First-principles data

[rev-vdW-DF2] inward diffusion of H at the N-terminated ε-TaN(101̄1) surface, initial state: most stable surface site, final state: most stable subsurface site down to 2.15 Å, moving atom: the most weakly adsorbed of 8 H per cell (9.5 nm⁻²), others remain adsorbed (remark: not checked against measurements; the highest saddle may be that of a move along the surface; the saddle leads to a state with another adatom moved): ΔZPE‡ = -0.15 eV
[rev-vdW-DF2] outward diffusion of O at the Sc-terminated ScSi(010) surface, axes c < a < b, the most weakly bound atom of an adsorbed layer of 5.2 O atoms/nm² (3 per cell), with the others left on the surface, from its most stable site 2.15 to 4.3 Å deep to that up to 2.15 Å deep (remark: not checked against measurements; metastable, as a structure with a displaced host atom lies lower; rough, as the saddle is mainly a motion of other atoms; the saddle leads to a state with a displaced host atom): ΔZPE‡ = -0.02 eV, frequency factor at 300 °C = 7.3e+12 s⁻¹